Calculated properties

According to ωB97M-V//r2SCAN+rVV10, bis(ethylcyclopentadienyl)ruthenium adsorbed on a full inhibitor layer of bis(dimethylamino)dimethylsilane (bound by SiMe2(NMe2)2 + H* → SiC4H12N* + C2H7N; 2.1 per nm²), less one molecule per cell, on a-SiO2 with an OH site density of 4.1 sites/nm² (1.45 nm² surface unit cell) (remark: not checked against measurements; one patch of a glass that a learned potential made; the reference layer relaxed to a lower form; the slab has a lower form) has a molecular adsorption energy (negative if bound) of -1.12 eV.

According to LAK with a full core hole on r2SCAN geometries, an O atom (neighbours Ga at 1.80 Å (which has 3 O), Ga at 1.86 Å (4 O), Zn at 2.01 Å (4 O); 2.18 Å from the defect) at an O vacancy (charge +2; the missing O was bonded to 1 In, 1 Ga and 1 Zn; nearest metals Zn at 1.9 Å, In at 2.2 Å, Ga at 2.5 Å, Ga at 3.2 Å and Ga at 3.3 Å) in amorphous InGaZnO4 with a low mass density of 4.75 g cm⁻³ (remark: such values missed their lab check; a learned potential made the glass) has a shift of the onset of the O K-edge absorption (relative to the same atom without the defect) of 0.04 eV and a shift of the centroid of the O K-edge absorption (relative to the same atom without the defect) of -0.03 eV.